Simulation summary

DFT (PBEsol) predicts that LaSH (P63/mmc) has a bulk modulus of 87 GPa.
r2SCAN meta-GGA predicts that rhombohedral Ga3AlP3Sb (No. 160) (remark: doubtful: the gap is so narrow that the bands may be inverted) has a me* of 0.14 m0.